When a C atom (bonded to 2 H, C and Al; C-C 1.53 Å, C-Al 1.97 Å; one of 2 alike) of intact adsorbed AlEt3 on α-cristobalite SiO2(101) surface with 2.4 OSi(CH3)3 and 2.4 OH groups per nm² (coverage 0.61 per nm²) is calculated with PBEsol ΔSCF on r²SCAN+rVV10 geometries (remark: its lab check passed, but had no case like this; one of several forms of this termination), the C 1s binding energy (referenced to the vacuum level of the adsorbate-free surface, calibrated to one measured line) is 287.62 eV.